With r²SCAN+rVV10//rev-vdW-DF2, we obtain for the dissociation of adsorbed SiBrI into adsorbed SiI and Br on Mo/Si-terminated tetragonal MoSi$_2$(110) (remark: the same calculation in rev-vdW-DF2 missed its lab check; no saddle, as the path falls straight to the products; the top lies below the separated reactants or products) an activation energy along the proposed path, from the adsorbed reactant of -0.04 eV. Calculations on the band of the Hf-O stretch of OH bonded to Hf (mixed with the bend of OH bonded to Hf; the higher in wavenumber of 2 such; one mode per cell) at the reacting site before the step Hf-O-H* + HfCl4 → Hf-O-HfCl3* + HCl (earlier: HfCl4 binds at O-H and loses Cl as HCl, then H2O replaces the grafted group's Cl with OH, releasing HCl (three times)) on α-cristobalite SiO2(101) with 4.9 single silanols per nm² (1.6 nm² cell) with rev-vdW-DF2 (remark: not checked against measurements; less sure, as it couples to atoms that were held) yield an infrared intensity per cell for polarization perpendicular to the surface of 0.7 km/mol. Calculations on a surface C atom (bonded to H and 2 Si, and to O of the adsorbate; 0.3 Å above the adsorbate-free surface's top heavy atom) beside adsorbed atomic O on 4H-SiC(000-1), with one H on each top C atom (coverage 1.02 per nm²) with r²SCAN on r²SCAN+rVV10 geometries (remark: at best metastable, as a reacted form is lower; a bond of the surface opens) yield a C Bader charge (ground state) of -0.81 e and a QTAIM charge of C in the presence of the core hole, including the hole's charge of -1.12 e. With PBEsol ΔSCF on r²SCAN+rVV10 geometries, we obtain for an O atom (in C6H14O3V; bonded to C and V, and to Hf of the surface; one of 2 alike) of the adsorbed product of the step O-H* + VO(OiPr)3 → O-VO(OiPr)2* + iPrOH on hydroxylated monoclinic HfO2(-111), with 2.3 terminal OH and 2.3 bridging OH per nm² (coverage 0.76 per nm²) (remark: not checked against measurements; the product may have lower forms) a core-level O 1s binding-energy shift (relative to O bonded to C and V in gaseous VO(OiPr)3) of -0.16 eV. Calculations on F diffusion along the Σ13 symmetric tilt grain boundary of bcc Mo with boundary plane (510) and tilt axis [001] with RPBE (remark: the same calculation in r2SCAN missed its lab check) yield an activation energy Q for diffusion parallel to [001], incl. any defect formation of 0.54 eV, an activation energy Q for diffusion parallel to [1$\bar{5}$0], incl. any defect formation of 2.75 eV, a change in diffusion activation energy from bulk to boundary (direction of lowest activation energy) of -0.17 eV and a segregation-corrected activation energy difference, Q$_{gb}$ + E$_{seg}$ − Q$_{bulk}$ (easiest direction) of -2.88 eV. Calculations on the aqueous Sc(OH)F(H$_2$O)-OSc(OH)$_2$(H$_2$O) + H$_2$O$_2$ reaction (Sc–O cleaved, etchant O–O bond preserved, Sc$_2$O$_3$ cluster model) (plus 3 explicit H2O, etchant conc. 1 M, route beginning with attachment of the incoming group to the metal) with LC-ωPBE-D3(BJ)/SMD//B3LYP-D4 (remark: this method missed its lab check; the change with temperature is unreliable; the metal has fewer neighbors than in many solids, so may react far more easily than its film; the metal may hold too few waters; ωB97M-V's barriers on metals are below measured ones; forms with a further bridge, which can be much lower, were left out) yield a log10 of the Eyring rate constant per bond (s⁻¹) at 80 °C and 1 M etchant of 6.5. Calculations on cubic nickel (Fm$\bar{3}$m) (under [100] uniaxial tensile stress) with DFT (r2SCAN) yield a Cauchy stress at 1% tensile strain of 1.96 GPa, a Cauchy stress at 2.5% tensile strain of 4.94 GPa, a Cauchy stress at 5% tensile strain of 10.2 GPa, a Cauchy stress at 7.5% tensile strain of 15.2 GPa, a Cauchy stress at 10% tensile strain of 20.0 GPa and a Cauchy stress at 12.5% tensile strain of 24.4 GPa. Calculations on a Cl substitutional on O adjacent to an Y substitutional on Al in corundum (alumina) (charge +2, spin 1/2, about C1 symmetry, nucleus: O with 3 Al at 1.87 to 2.00 Å, with the most spin) with r²SCAN on HSE06 geometries (remark: in a test radical the isotropic part was over 25% off the all-electron value) yield a ¹⁷O hyperfine coupling (A$_{xx}$ + A$_{yy}$ + A$_{zz}$)/3 of -77.9 MHz and an anisotropic part b of the ¹⁷O hyperfine interaction (A∥ = a$_{iso}$ + 2b) of -95.3 MHz. Calculations on a Ga atom (bonded to 4 O; 3.51 Å from the defect) at interstitial H (charge -1; as a hydroxyl; nearest metals Zn at 2.3 Å, Zn at 2.4 Å, Ga at 2.5 Å, Ga at 2.6 Å and Zn at 2.7 Å) in amorphous In-Ga-Zn-O (In:Ga:Zn = 2:3:1) with DFT (r2SCAN) (remark: not checked against measurements; a learned potential made the glass; metals trap two of the electrons, and in HSE06 such forms are almost never as stable as charge +1; without the cell's charged background, about 0.2 eV higher per unit of positive charge; with the core hole its sign may differ) yield an initial-state gallium 1s core-electron binding energy minus its mean value in the film without defects of -0.17 eV and a Ga 1s BE shift (initial state only, same atom, defective minus pristine) of -0.02 eV. Calculations on a Si substitutional on Al adjacent to a vacancy on the Al sublattice in aluminum nitride (M$_{tot}$ = 1 μ_B at q = -1, M$_{tot}$ = 0 μ_B at q = -2, metastable state at q = -1) with DFT (r2SCAN) yield a mass-weighted lattice relaxation ΔQ between the -1 and -2 charge states of 1.19 amu^½ Å and a maximum ionic displacement between the -1 and -2 charge states of 0.13 angstrom. Calculations on a Pt substitutional on Ga in gallium arsenide (charge +1, spin 1, about Cs symmetry, nucleus: As with 1 Pt at 2.43 Å and 3 Ga at 2.46 to 2.50 Å, 2.43 Å from the atom with the most spin, mean of 2 alike) with hybrid DFT (HSE06) (remark: the ground state is unsure; sensitive to the k-mesh; the isotropic part lacks core polarization; in a test radical the isotropic part was over 25% off the all-electron value) yield a smallest-magnitude principal value of the ⁷⁵As hyperfine tensor of 14.2 MHz, a ⁷⁵As A-tensor principal value (second largest in magnitude) of 25.3 MHz and an arsenic-75 hyperfine tensor eigenvalue with the largest absolute value of 107 MHz. Calculations on a Bi substitutional on Sn in rutile tin dioxide (charge 0, spin 1/2, about D2h symmetry, nucleus: Bi with 6 O at 2.16 to 2.18 Å, part of the defect and with the most spin) with r²SCAN on HSE06 geometries yield a net spin within the atom's Voronoi cell of 0.203 electrons. With LAK on r²SCAN geometries, we obtain for an O atom (bonded to 2 In and 2 Zn; 2.85 Å from the defect) at interstitial H (charge +1; as a hydroxyl; nearest metals Ga at 2.4 Å, In at 2.6 Å, Zn at 2.7 Å, Ga at 2.9 Å and Zn at 3.4 Å) in amorphous InGaZnO$_4$ with a low mass density of 5.24 g cm⁻³ (remark: such values missed their lab check; a learned potential made the glass) an oxygen-17 quadrupolar coupling C_Q of -1.83 MHz. Calculations on one He atom in a-Y$_2$Si$_2$O$_7$ (lowest-energy site in one cell, centered 2.54 Å from the nearest atom of the pristine glass, shortest contact He–Y 2.54 Å) with r²SCAN on r²SCAN+rVV10 geometries (remark: not checked against measurements; a learned potential made the glass) yield an incorporation energy E$_{inc}$ (free-gas reference, negative means bound) of 0.10 eV. Calculations on a Zn substitutional on In in bixbyite indium oxide (C2-symmetric In site, neutral, 1 unpaired electron, 1×10²⁰ defects cm⁻³) with HSE06 (partly with r²SCAN force constants) + T-matrix and Boltzmann transport (remark: the same calculation in r2SCAN missed its lab check; leaves out scattering by the defect's spin or reorientation; the change in the bonds probably reaches beyond the atoms calculated) yield an avg. phonon-defect scattering rate (ΔM only, f = 0.5 THz) of 0.0027 ns⁻¹, an avg. phonon-defect scattering rate (ΔM only, f = 1 THz) of 0.042 ns⁻¹, an avg. phonon-defect scattering rate (ΔM only, f = 1.5 THz) of 0.21 ns⁻¹, an avg. phonon-defect scattering rate (ΔM only, f = 2 THz) of 0.67 ns⁻¹, an avg. phonon-defect scattering rate (ΔM only, f = 3 THz) of 4.1 ns⁻¹ and an avg. phonon-defect scattering rate (ΔM only, f = 4 THz) of 18 ns⁻¹. Calculations on the band of the rock of NH2 bonded to Si (mixed with the antisymmetric Si-N stretch of NH bonded to two Si; the 3rd highest in wavenumber of 3 such; one mode per cell) at the reacting site before the step N-H* + N-Hf(NH2)3* → (N)2Hf(NH2)2* + NH3 (earlier: HfCl4 binds at N-H and loses Cl as HCl, then NH3 replaces the grafted group's Cl with NH2, releasing HCl (three times)) on β-phase Si$_3$N$_4$ (0001) surface with areal densities of 6.0 NH$_2$/nm² and 6.0 NH/nm² (computational cell 1.5 nm² in area) with DFT (PBEsol) (remark: not checked against measurements; less sure, as it couples to atoms that were held; rough, from few k-points) yield an IR intensity per cell summed over both in-plane directions of 82 km/mol.